First-principles data

HSE06-D3(BJ)//r2SCAN+rVV10 gives the reaction O-WCl4* + H2O → O-WCl3(OH)* + HCl (co-reactant's ligand exchange; following O-H* + WCl5 → O-WCl4* + HCl; the grafted W is bonded to one O and one OH of the surface) on silanol-terminated SiO₂(101) in the α-cristobalite structure, α_OH = 4.9 OH/nm² (single silanols only) (cell cross-section 1.63 nm² parallel to the surface) (remark: r2SCAN+rVV10 missed its lab check on barriers; the saddle may be that of another motion) an activation barrier (from the adsorbed state) of 1.15 eV, a transition-state energy (relative to the separated reactants) of -0.20 eV, a reverse barrier (from the adsorbed products) of 0.01 eV and an overall barrier (largest rise from any state to a later one, desorption included) of 1.48 eV.

PBE0-D3(BJ) on r2SCAN+rVV10 geometries gives the reaction Si-O + H2O → Si-OH + H-O of one molecule with one Si-O bond in MgSiO₃ in non-crystalline form (single site chosen for a low-energy product: bond length 1.71 Å, Si under attack bound to 4 O, departing O bound to 2 Si and 1 Mg with angles of 112° and 112° to that bond) (remark: barely checked against measurements; a learned potential made the glass; other bonds change too; probably about 0.2 eV too low, to judge by coupled cluster on molecules; the search is unsure in glasses with a metal; includes the molecule's move from another atom, where it may react more easily) an activation barrier (from the molecule's lowest state beside the bond) of 2.53 eV.

rev-vdW-DF2//r2SCAN+rVV10 predicts that the reaction Si2H6(g) → SiH3* + SiH3* (dissociative adsorption; the two halves go to facing atoms of two dimer rows) at whichever two nearby dimer atoms give the lowest path (bare Si and bare Si) on clean Si(001) 2×1 surface, four-dimer cell (cell cross-section 1.18 nm² parallel to the surface) (remark: r2SCAN+rVV10 missed its lab check on barriers; a spin crossing wasn't calculated; a state with two lone dangling bonds may have a lower, spin-polarized form) has an activation barrier (from the adsorbed state) of 0.46 eV, a transition-state energy (relative to the separated reactants) of -0.14 eV and an overall barrier (largest rise from any state to a later one) of 0.46 eV.

r2SCAN+rVV10 gives the reaction N-SiH2Cl* + NH2 → N-SiHCl* + NH3 (hydrogen abstraction by a radical; following N-H* + SiH2Cl2 → N-SiH2Cl* + HCl; the grafted Si is bonded to one NH of the surface) on β-Si₃N₄(0001) with NH₂ at 6.0 × 10¹⁴ cm⁻² and NH at 6.0 × 10¹⁴ cm⁻² (calculated in a cell of 1.50 square nanometers) (remark: not checked against measurements) an activation barrier (from the adsorbed state) of 0.09 eV, a transition-state energy (relative to the separated reactants) of -0.15 eV, a reverse barrier (from the adsorbed products) of 0.89 eV and an overall barrier (largest rise from any state to a later one, desorption included) of 0.23 eV.